HfIrPd (Cmcm) by OFR2 → calculated energy band gap 0.00 eV
thiospinel NiCo2S4, -3% biaxial strain parallel to (001) by revTPSS → calculated energy band gap 0.00 eV; vs expt.: unstrained NiCo2S4 (spinel, Fd-3m): band gap 0 eV (metallic, no gap)
MgTe (#225), uniaxially strained by -0.5% along [001] by HSE06 → calculated energy band gap 1.01 eV; vs expt.: unstrained MgTe (phase not stated): band gap 3.49 eV
C2Cl6Br5SeTa (#36) by HSE06+D3(BJ) → calculated energy band gap 2.85 eV